DFT results

According to HISS, an H interstitial near the Al2O3/GaN(0001) interface (GaN side of interface 2, 5.1 Å in, N face (000-1) against Al2O3, bonds to 1 N when q = +1, to 3 Ga when q = -1) (remark: one site in one model; the same calculation in HSE06 missed its lab check) has a (+1/-1) charge transition level above the VBM of GaN of 3.48 eV. According to HISS, an O vacancy near the interface of SiO2 on the polar faces of GaN (2.5 Å into the amorphous SiO2 from interface 1, the Ga face, (0001), of GaN against SiO2, at a site bonded to 2 Si) (remark: one site in one model; a metastable level in HSE06; the same calculation in HSE06 missed its lab check) has a (+1/0) charge transition level above the VBM of GaN of 1.30 eV.